Simulation summary

W on an Al site at the Σ9 (221)[1$\bar{1}$0] symmetric tilt grain boundary of CsCl-structured NiAl (most stable site, one solute atom per 0.74 nm²) was studied in r2SCAN meta-GGA, where its closest W-Ni separation at the solute atom equals 2.46 Å, its closest W-Al separation at the solute atom equals 2.68 Å, its Bader charge of solute W equals 0.03 e and its Voronoi cell volume of the W solute equals 13.2 Å³.